[r2SCAN] Ba3Al2Si2 (barium aluminum silicide) (Immm), (010) slab, 7.5 Å thick (remark: doubtful: it includes the strain energy of another functional's geometry): surface energy per unit area = 0.8 J/m²
[LDA] CrNb2CN2 (Imm2), (010) surface, 8.6 Å film (remark: doubtful: it includes the strain energy of another functional's geometry): surface energy per unit area = 1.9 J/m²
[PBE] Ge3C(11-20) (P3m1), 3.6 Å thick (remark: doubtful: it includes the strain energy of another functional's geometry): surface energy per unit area = 0.4 J/m²
[optB88-vdW] rocksalt ZrN(001), 13.7 Å thick (remark: doubtful: it includes the strain energy of another functional's geometry): surface energy per unit area = 1.6 J/m²
[SevenNet-l3i5 (machine-learned potential)] GdRuPdSi2 (gadolinium ruthenium palladium silicide) (I-4m2), (100) slab, 8.2 Å thick: surface energy per unit area = 1.4 J/m²
[PET-OMat-S (machine-learned potential)] HfZrC2 (hafnium zirconium carbide) (Pmmn), (010) slab, 4.6 Å thick: surface energy per unit area = 1.7 J/m²
[r2SCAN] Fe2CoNi (Cmcm), (001) surface, 6.1 Å film (remark: doubtful: it includes the strain energy of another functional's geometry): surface energy per unit area = 2.2 J/m²
[PBEsol] α-LiAlO2(11-20), 4.2 Å thick (remark: doubtful: it includes the strain energy of another functional's geometry): surface energy per unit area = 2.3 J/m²